Calculated properties

Q: What does DFT-r2SCAN give for the point defect Zn_Ag in Ag4Al in C2/m (1 in 24)?
A: The substitutional energy is -0.04 eV.